Calculated properties

Pt5Zn (P4/mmm) | r²SCAN | bulk modulus K 245 GPa
WCo3 (Pm-3n) | GGA-PBEsol | bulk modulus K 280 GPa
TaRuFeTl (F-43m) | HISS | bulk modulus K 233 GPa
Na2CdZnF6 (Fm-3m) | optB88-vdW (remark: doubtful: the differences between the cells may be largely numerical noise or rounding) | bulk modulus K 71 GPa
Ca2Au2Cu3 (C2/m) | PET-MAD-S 1.6 (machine-learned potential) | bulk modulus K 72 GPa
CaGa2S4 (I422) | MACE-MPA-0 (machine-learned potential) | bulk modulus K 40 GPa
Ga4AlAs3Sb2 (Imm2) | SevenNet-0+D3(BJ) (machine-learned potential) | bulk modulus K 56 GPa
TiWMn4 (P-3m1) | MACE-MPA-0 (machine-learned potential) | bulk modulus K 199 GPa
LuCr2AlO6 (R3) | GGA-PBEsol | bulk modulus K 211 GPa
Rb2TiCl5 (P4/mmm) | SevenNet-l3i5 (machine-learned potential) | bulk modulus K 11 GPa
TaMoCN (P3m1), 19% unlike-species pairs, P3m1 ordering | PET-MAD-S 1.6 (machine-learned potential) | bulk modulus K 286 GPa
Sn3GeO8 (C222) | r²SCAN | bulk modulus K 172 GPa